Computed values

Task: estimate the RPBE ΔSCF on r2SCAN+rVV10 geometries result for a surface Rh atom (bonded to H and 9 Rh, and to As of the adsorbate; 0.1 Å above the adsorbate-free surface's top heavy atom; one of 3 alike) beside reacted AsH3 (split into As (on Rh) and 3 × H (on Rh)) on bare Rh(111) (coverage 1.01 per nm²) (remark: its lab check passed, but had no case like this; other products may be lower).
Answer: Rh 3d5/2 binding energy (referenced to the Fermi level, calibrated to one measured line) 307.05 eV and Rh 3d5/2 binding energy shift relative to the substrate peak -0.17 eV